Computed values

* Sc4ZrV23Ge24 (space group C2): r²SCAN bulk modulus B 141 GPa